Calculated properties

Formula	Symmetry	Theory	Electron effective mass [electron masses]
Ga3Al3P4N2	P3m1, #156	HLE17	0.20